crystal, case, functional, remark, sliding energy barrier per unit area [meV Å⁻²], peak shear stress between the layers [MPa], C11 component of the monolayer's 2D stiffness tensor [N/m], C12 component of the monolayer's 2D stiffness tensor [N/m]
a bilayer of GaSe-type In2SeTe (Te-In-In-Se from the bottom) on GaSe-type In2SeTe (Se-In-In-Te from the bottom) sliding from AbbA BccB to AbbA CaaC stacking, "sites lettered from the bottom, anions in capitals", r2SCAN+rVV10, not checked against measurements, 1.268, 266, 54.2, 15.0